First-principles data

Cd0.625Zn0.375Se/Cd0.4375Mg0.5625S0.4375Se0.5625 interface, (001) orientation, at the in-plane lattice constant of InP
functional: HSE06+SOC
band offset CBM(Cd0.4375Mg0.5625S0.4375Se0.5625) − CBM(Zn0.375Cd0.625Se): 0.453 eV
band offset VBM(Zn0.375Cd0.625Se) − VBM(Cd0.4375Mg0.5625S0.4375Se0.5625): 0.663 eV
computed bandgap of Cd0.625Zn0.375Se: 1.62 eV
computed bandgap of Cd0.4375Mg0.5625S0.4375Se0.5625: 2.73 eV

Ge/Si0.9375Ge0.0625 on Si0.75Ge0.25(001)
functional: HSE06+SOC
band offset CBM(Si0.9375Ge0.0625) − CBM(Ge): -0.503 eV
band offset VBM(Ge) − VBM(Si0.9375Ge0.0625): 0.897 eV
computed bandgap of Ge: 0.583 eV
computed bandgap of Si0.9375Ge0.0625: 0.978 eV

Ga0.1875In0.8125As/AlSb0.3125As0.6875 interface, (001) orientation, at the in-plane lattice constant of In0.375Al0.625As
functional: HSE06+SOC
band offset CBM(AlAs0.6875Sb0.3125) − CBM(In0.8125Ga0.1875As): 0.899 eV
band offset VBM(In0.8125Ga0.1875As) − VBM(AlAs0.6875Sb0.3125): 0.265 eV
computed bandgap of Ga0.1875In0.8125As: 0.433 eV
computed bandgap of AlSb0.3125As0.6875: 1.60 eV

In0.375Ga0.625As/In0.625Al0.375P on In0.375Ga0.625As(001)
functional: HSE06+SOC
band offset CBM(In0.625Al0.375P) − CBM(In0.375Ga0.625As): 0.765 eV
band offset VBM(In0.375Ga0.625As) − VBM(In0.625Al0.375P): 0.577 eV
computed bandgap of In0.375Ga0.625As: 0.743 eV
computed bandgap of In0.625Al0.375P: 2.08 eV

Cd0.25Mg0.75S0.8125Se0.1875/GaAs on Ge(110)
functional: HSE06+SOC
remark: this method failed a lab check: barrier for electrons
band offset CBM(GaAs) − CBM(Cd0.25Mg0.75S0.8125Se0.1875): -0.158 eV

GaSb/In0.125Al0.125Ga0.75Sb on GaSb(001)
functional: HSE06+SOC
band offset CBM(In0.125Al0.125Ga0.75Sb) − CBM(GaSb): 0.0401 eV
band offset VBM(GaSb) − VBM(In0.125Al0.125Ga0.75Sb): 0.00457 eV
computed bandgap of GaSb: 0.589 eV
computed bandgap of In0.125Al0.125Ga0.75Sb: 0.634 eV

In0.1875Ga0.8125As0.625Sb0.375/In0.125Al0.625Ga0.25As0.375Sb0.625 interface, (001) orientation, at the in-plane lattice constant of InP
functional: HSE06+SOC
band offset CBM(In0.125Al0.625Ga0.25As0.375Sb0.625) − CBM(In0.1875Ga0.8125As0.625Sb0.375): 0.693 eV
band offset VBM(In0.1875Ga0.8125As0.625Sb0.375) − VBM(In0.125Al0.625Ga0.25As0.375Sb0.625): 0.0784 eV
computed bandgap of In0.1875Ga0.8125As0.625Sb0.375: 0.552 eV
computed bandgap of In0.125Al0.625Ga0.25As0.375Sb0.625: 1.32 eV

Ge/Ga0.875In0.125As interface, (110) orientation, at the in-plane lattice constant of GaAs
functional: HSE06+SOC
remark: this method failed a lab check: barrier for electrons
band offset CBM(In0.125Ga0.875As) − CBM(Ge): -0.103 eV

In0.6875Ga0.3125As0.5625P0.4375/In0.3125Al0.6875As0.75P0.25 on InP(001)
functional: HSE06+SOC
band offset CBM(In0.3125Al0.6875As0.75P0.25) − CBM(In0.6875Ga0.3125As0.5625P0.4375): 0.665 eV
band offset VBM(In0.6875Ga0.3125As0.5625P0.4375) − VBM(In0.3125Al0.6875As0.75P0.25): 0.166 eV
computed bandgap of In0.6875Ga0.3125As0.5625P0.4375: 0.884 eV
computed bandgap of In0.3125Al0.6875As0.75P0.25: 1.72 eV

GaN/In0.125Al0.875N on In0.125Al0.875N(10−10)
functional: HSE06+SOC
band offset CBM(In0.125Al0.875N) − CBM(GaN): 0.502 eV
computed bandgap of GaN: 3.36 eV
computed bandgap of In0.125Al0.875N: 4.41 eV

Ga0.75In0.25N/Ga0.6875Al0.3125N interface, (0001) orientation, at the in-plane lattice constant of GaN
functional: HSE06+SOC
band offset CBM(Al0.3125Ga0.6875N) − CBM(In0.25Ga0.75N): 0.995 eV
computed bandgap of Ga0.75In0.25N: 2.30 eV
computed bandgap of Ga0.6875Al0.3125N: 3.80 eV

CaGe0.5Zr0.5O3/PbTiO3 interface, (001) orientation, at the in-plane lattice constant of CaGe0.5Zr0.5O3
functional: a dielectric-dependent hybrid+SOC
remark: this method failed a lab check: barrier for electrons
band offset CBM(PbTiO3) − CBM(CaZr0.5Ge0.5O3): -2.49 eV

Cd0.75Zn0.25Se/ZnTe interface, (001) orientation, at the in-plane lattice constant of Cd0.75Zn0.25Se
functional: HSE06+SOC
band offset CBM(ZnTe) − CBM(Zn0.25Cd0.75Se): 1.35 eV
band offset VBM(Zn0.25Cd0.75Se) − VBM(ZnTe): -0.876 eV
computed bandgap of Cd0.75Zn0.25Se: 1.54 eV
computed bandgap of ZnTe: 2.01 eV

In0.375Ga0.625As0.8125Sb0.1875/Al0.5625Ga0.4375As0.25Sb0.75 interface, (001) orientation, at the in-plane lattice constant of InP
functional: HSE06+SOC
band offset CBM(Al0.5625Ga0.4375As0.25Sb0.75) − CBM(In0.375Ga0.625As0.8125Sb0.1875): 0.893 eV
band offset VBM(In0.375Ga0.625As0.8125Sb0.1875) − VBM(Al0.5625Ga0.4375As0.25Sb0.75): -0.207 eV
computed bandgap of In0.375Ga0.625As0.8125Sb0.1875: 0.505 eV
computed bandgap of Al0.5625Ga0.4375As0.25Sb0.75: 1.19 eV

KNbO3/BaTiO3 on PbHfO3(001)
functional: a dielectric-dependent hybrid+SOC
remark: this method failed a lab check: barrier for electrons
band offset CBM(BaTiO3) − CBM(KNbO3): 0.299 eV

Ga0.3125In0.6875As/Al0.6875In0.3125As interface, (001) orientation, at the in-plane lattice constant of In0.75Al0.25As
functional: HSE06+SOC
band offset CBM(In0.3125Al0.6875As) − CBM(In0.6875Ga0.3125As): 0.871 eV
band offset VBM(In0.6875Ga0.3125As) − VBM(In0.3125Al0.6875As): 0.221 eV
computed bandgap of Ga0.3125In0.6875As: 0.405 eV
computed bandgap of Al0.6875In0.3125As: 1.50 eV

β-Al0.25Ga1.75O3/β-Al1.5Ga0.5O3 on β-Al0.25Ga1.75O3(010)
functional: a dielectric-dependent hybrid+SOC
band offset CBM(β-Al1.5Ga0.5O3) − CBM(β-Al0.25Ga1.75O3): 1.22 eV
computed bandgap of β-Al0.25Ga1.75O3: 5.31 eV
computed bandgap of β-Al1.5Ga0.5O3: 6.71 eV

Ga0.8125Al0.1875N/GaN interface, (0001) orientation, at the in-plane lattice constant of GaN
functional: HSE06+SOC
band offset CBM(GaN) − CBM(Al0.1875Ga0.8125N): -0.211 eV
computed bandgap of Ga0.8125Al0.1875N: 3.57 eV
computed bandgap of GaN: 3.22 eV

CaSnO3/PbGe0.75Ti0.25O3 interface, (001) orientation, at the in-plane lattice constant of GdScO3
functional: a dielectric-dependent hybrid+SOC
remark: this method failed a lab check: barrier for electrons
band offset CBM(PbTi0.25Ge0.75O3) − CBM(CaSnO3): -0.744 eV

Ge0.125Si0.875/Ge0.75Si0.25 interface, (001) orientation, at the in-plane lattice constant of Si0.75Ge0.25
functional: HSE06+SOC
band offset CBM(Si0.25Ge0.75) − CBM(Si0.875Ge0.125): 0.328 eV
band offset VBM(Si0.875Ge0.125) − VBM(Si0.25Ge0.75): -0.597 eV
computed bandgap of Ge0.125Si0.875: 0.997 eV
computed bandgap of Ge0.75Si0.25: 0.728 eV

GaSb0.625P0.375/Al0.75In0.25P interface, (001) orientation, at the in-plane lattice constant of In0.269Ga0.731As
functional: HSE06+SOC
band offset CBM(In0.25Al0.75P) − CBM(GaP0.375Sb0.625): -0.438 eV
band offset VBM(GaP0.375Sb0.625) − VBM(In0.25Al0.75P): 1.19 eV
computed bandgap of GaSb0.625P0.375: 1.08 eV
computed bandgap of Al0.75In0.25P: 1.83 eV

Ga0.1875In0.8125As/Al0.25Ga0.75As0.75Sb0.25 interface, (001) orientation, at the in-plane lattice constant of InP
functional: HSE06+SOC
band offset CBM(Al0.25Ga0.75As0.75Sb0.25) − CBM(In0.8125Ga0.1875As): 0.575 eV
band offset VBM(In0.8125Ga0.1875As) − VBM(Al0.25Ga0.75As0.75Sb0.25): -0.0977 eV
computed bandgap of Ga0.1875In0.8125As: 0.421 eV
computed bandgap of Al0.25Ga0.75As0.75Sb0.25: 0.899 eV

Al0.5625In0.4375As/Ga0.8125In0.1875Sb interface, (110) orientation, at the in-plane lattice constant of In0.75Al0.25As
functional: HSE06+SOC
band offset CBM(In0.1875Ga0.8125Sb) − CBM(In0.4375Al0.5625As): 0.248 eV
band offset VBM(In0.4375Al0.5625As) − VBM(In0.1875Ga0.8125Sb): -1.08 eV
computed bandgap of Al0.5625In0.4375As: 1.21 eV
computed bandgap of Ga0.8125In0.1875Sb: 0.382 eV

GaSb0.3125As0.6875/GaSb0.0625As0.9375 interface, (001) orientation, at the in-plane lattice constant of AlAs0.875Sb0.125
functional: HSE06+SOC
band offset CBM(GaAs0.9375Sb0.0625) − CBM(GaAs0.6875Sb0.3125): -0.144 eV
band offset VBM(GaAs0.6875Sb0.3125) − VBM(GaAs0.9375Sb0.0625): 0.279 eV
computed bandgap of GaSb0.3125As0.6875: 0.862 eV
computed bandgap of GaSb0.0625As0.9375: 0.998 eV